According to r2SCAN molecular dynamics, one impact of a neutral 5 eV H atom on clean W(110) surface (perpendicular impact, aimed 0.87 Å laterally from a surface W atom at the very top and 0.84 Å from a deeper W atom 2.1 Å beneath the top, 0 K slab) (remark: the error in the total energy is over a tenth of the energy lost; one trajectory, not a mean; leaves out the loss to the electrons, which may be larger) has a kinetic energy of the remaining atoms at the end of the simulation (100 fs) of 0.04 eV, a ΔPE at the last time step (100 fs) of 0.08 eV and an energy lost to the surrounding solid (modeled as damping) by the end of the simulation at 100 fs of 0.00 eV.
According to r2SCAN molecular dynamics, one impact of a neutral 35 eV Ar atom on clean Si(100)-p(2×2) asymmetric-dimer surface after addition of 10.2 Cl/nm² (normal incidence, impact parameter 1.55 Å to Cl (0.7 Å below the top) and 1.81 Å to another Cl (1.9 Å below the top), slab at 0 K) (remark: one trajectory, not a mean) has a kinetic energy of the remaining atoms at the end of the simulation (702 fs) of 6.06 eV, a ΔPE at the last time step (702 fs) of 10.39 eV and an energy lost to the surrounding solid (modeled as damping) by the end of the simulation at 702 fs of 17.02 eV.